compound  symmetry  case  theory  remark  result
(001)-oriented HfVO₄ surface  P2₁/c  film 14.6 angstroms in thickness  HISS  -  IP 6.02 eV
Y4RuPt3  P4/mmm  neutral Ru-on-Y antisite (14-fold site), 32-atom cell, from the pure elements  DFT (PBEsol)  -  formation enthalpy 3.54 eV
(100)-oriented Co₃NiSiGe surface  Pmn2₁  film 3.7 angstroms in thickness  r2SCAN meta-GGA  -  electronic DOS in a window of about ±0.2 eV centered on the Fermi energy 0.445 states/eV per atom; spin polarisation in the vicinity of the Fermi level -33.41 %; largest on-site spin moment 1.814 μ_B
In₄Ga₂PAs₅  P1  -  r2SCAN+D3(BJ)  -  calculated largest energy gap near the Fermi level 0.428 eV; calculated electronic gap between occupied and empty levels 0.428 eV
H₃SeBr  R3m  -  DFT-LDA  doubtful: it relaxed to a cell whose proportions differ from the given one's by over 8%  arithmetic mean of the Voigt and Reuss shear moduli 9.75 GPa; isotropic Young's modulus in the Voigt–Reuss–Hill (VRH) scheme 25.48 GPa; C11 52.38 GPa; C12 17.10 GPa; C13 16.15 GPa; C33 19.66 GPa
(101̄0)-oriented LiTl₂TiCl₆ surface  R3̄  film 6.0 angstroms in thickness  r2SCAN meta-GGA  -  net spin moment 0.10 μB per atom
Ti₃Ni₂  P4/mmm  -  HSEsol  -  electronic DOS in a window of about ±0.2 eV centered on the Fermi energy 0.830 states/eV per atom
La2Ir2Al3  C2/m  -  vdW-DF3-opt1  -  ΔEf -0.79 eV/atom
TaSe2  P-6m2  -  r2SCAN+D3(BJ)-ATM+SOC  -  electronic DOS in a window of about ±0.4 eV centered on the Fermi energy 0.605 states/eV per atom
Hf₃Zr₂Se₁₀  -  Sn_Zr center in a sheet, on 1 of 4 sublattice sites  DFT (PBEsol)  -  CBM depth below vacuum 5.42 eV
Sr₃Al₂Ge₄  C2/m  -  HSE06 hybrid DFT  -  calculated Eg 0.00 eV
La5CS4  I4/m  (110) surface, 19.3 Å film  MACE-MPA-0 (machine-learned potential)  -  surface energy γ 0.70 J/m²